Within TM, FeCoRuGe (R-3m) (2 + 2 superlattice) is found to have a near-Fermi-level density of states (DOS, window half-width ≈ 0.4 eV) of 0.561 states/eV per atom, a DOS spin polarization near E_F of -8.62 % and a largest local magnetic moment (spin contribution) of 2.999 Bohr magnetons.
Within rMS-RPBEl, K2ZrTiO6 (P2/m, #10) (superlattice period 2 + 2) (remark: doubtful) is found to have a hole eff. mass (directional harmonic avg.) of 4.319 mₑ.
Within PET-OMat-S (machine-learned potential), HfZrW2Si2 (Fmm2, #42) is found to have a mean atomic volume of 16 Å3/atom.
Sr2MnZnO2S2 (P3m1, #156) was studied in r²SCAN, where its strong-absorption onset (α = 10 μm⁻¹) equals 4.088 eV, its R(589 nm) equals 14.66 %, its index of refraction n for 589 nm light equals 2.241, its extinction coefficient κ (λ = 589 nm) equals 0.018, its index of refraction n for 193 nm light equals 2.211 and its extinction coefficient κ (λ = 193 nm) equals 1.222.
FeCo2Pt2Pd3 (P4/nmm, #129) (superlattice period 2 + 2) was studied in EAM (force field), where its bulk modulus B_0 equals 215 GPa.
Cs2Tl2NiPdSe4 (Pmm2, #25) (superlattice period 1 + 1) was studied in GGA-PBEsol, where its mean atomic volume equals 28 Å3/atom.
TiPdGe (Pnma, #62) was studied in mBEEF (remark: doubtful: the average over energy may be far from the value at the Fermi level itself, and can even change the other way), where its near-Fermi-level density of states (DOS, window half-width ≈ 0.4 eV) equals 0.419 states/eV per atom.
TiWMoCo (Imm2, #44) was studied in r²SCAN, where its formation energy per atom equals 0.0 eV/atom.
Within SG4, a sheet of HfBiTe is found to have a calculated bandgap energy of 0.0 eV.
RhSnPb (Cmce, #64) (superlattice period 1 + 1) was studied in GGA-PBEsol, where its mean atomic volume equals 21 Å3/atom.
Within r²SCAN, Ti2RuIr (Fm-3m, #225) is found to have a near-Fermi-level density of states (DOS, window half-width ≈ 0.4 eV) of 1.142 states/eV per atom.
Within GGA-PBEsol, SrAlBi2 (P4/mmm, #123) is found to have a bulk modulus B_0 of 45 GPa.
Sr2Ag2PBi (P3m1) was studied in OFR2, where its R(589 nm) equals 49.31 %, its index of refraction n for 589 nm light equals 4.949, its extinction coefficient κ (λ = 589 nm) equals 1.914, its index of refraction n for 193 nm light equals 1.456 and its extinction coefficient κ (λ = 193 nm) equals 1.798.
Within GGA-PBEsol, Pd2AlGa (P4/mmm, #123) (superlattice period 1 + 1) is found to have a bulk modulus B_0 of 164 GPa.
Within EAM (force field), Pt2Cu3Au3 (P2/c, #13) (superlattice period 2 + 2) is found to have a modulus of rigidity (Hill average) of 40.53 GPa, a Young's modulus (Voigt–Reuss–Hill average) of 112.6 GPa, a polycrystalline Poisson's ratio ν (Hill average) of 0.389, a polycrystalline P-wave velocity of 3.647 km/s, an aggregate shear-wave velocity V_S of 1.554 km/s and a θ_D from elastic constants of 214.5 K.
BaSrFe2Co2P4 (C222) (1 + 1 superlattice) was studied in HSE, where its near-Fermi-level density of states (DOS, window half-width ≈ 0.4 eV) equals 0.260 states/eV per atom.